Computed values

TiGeO4 (P21) (4 + 4 superlattice) was studied in r2SCAN, where its mean Ge–neighbor distance (4 nearest neighbors) equals 1.748 Å and its mean Ti–neighbor distance (4 nearest neighbors) equals 1.812 Å.